First-principles data

Crystal  Symmetry  Case  Functional  Remark  Result  experimental value
MgCdCo4O6  Cm, monoclinic  -  CHGNet 0.3.0 (machine-learned potential)  not the ground state  bulk modulus K 88 GPa  -
Ta2NbVO10  Pm, monoclinic  at 1.5 GPa  GGA-PBE  -  theoretical minimum vertical band gap 1.531 eV  -
Zr5CrN6  Pmmm  -  revPBE  -  DOS within ~0.4 eV of E_F 0.323 states/eV per atom; spin polarization around the Fermi energy 7.35 %; highest spin magnetic moment among all atomic sites 2.584 μB  -
MgZnO2  Pm, monoclinic  [001]–[010] shear strain: +1.5%  GGA-PBEsol  without LO-TO splitting  top zone-centre optical mode 595 cm⁻¹  -
CuPt-ordered GaAlAs2  R3m, rhombohedral  uniaxial [0001] strain of +1.5%  PET-OMat-S+D3(BJ) (machine-learned potential)  without LO-TO splitting  top zone-centre optical mode 357 cm⁻¹  -
Ni3Au3Sn2  Pmm2, orthorhombic  -  MACE-MPA-0 (machine-learned potential)  -  enthalpy of formation -0.01 eV atom⁻¹  -
thiogallate-type CdAl2S4  -  -  GGA-PBEsol  -  length of lattice vector a 5.516 Å; c lattice constant 10.17 Å; ρ 3.163 g cm⁻³; average nearest-neighbour interatomic distance 2.301 Å; minimum first-shell distance around Al 2.265 Å; d_max from Al to its first coordination shell 2.268 Å  a = 5.552 Å (tetragonal, single crystal), density 3.06 g/cm³ (thiogallate)
P  -  sheet  GGA-PBEsol  -  mean 2D Young's modulus 54.89 N/m; max. Γ phonon freq. (computed cell) 465.1 cm⁻¹  -
Ag2PtV3O8  Cmc21  -  r²SCAN  -  highest spin magnetic moment among all atomic sites 1.750 μB  -
PbO  -  atomically thin sheet  GGA-PBE  -  length of lattice vector a 4.029 Å; average nearest-neighbour interatomic distance 2.344 Å; thickness d from the bottommost to the topmost atom 2.397 Å; minimum first-shell distance around O 2.344 Å; d_max from O to its first coordination shell 2.344 Å  -
BaMoS4  I41/a  -1% uniaxial strain along [001]  r²SCAN  -  theoretical band gap 1.32 eV  -
PdNi  P-6m2  -  PET-OMat-S (machine-learned potential)  -  lowest zone-center optical phonon frequency (negative if imaginary) 112.8 cm⁻¹  -
Cu2SbBr  P3m1  -  GGA-PBE  -  DOS within ~0.2 eV of E_F 0.285 states/eV per atom  -
TiTaSi4  F222, orthorhombic  uniaxial [100] strain of +1.5%  PET-OMat-S (machine-learned potential)  -  volume per atom 14.6 A^3/atom  -
Ge2SbNbO6  Amm2  -  MACE-MPA-0 (machine-learned potential)  -  lowest zone-center optical phonon frequency (negative if imaginary) -225.1 cm⁻¹  -
HfSSe  P3m1  -  LDA  without LO-TO splitting  top zone-centre optical mode 305 cm⁻¹  -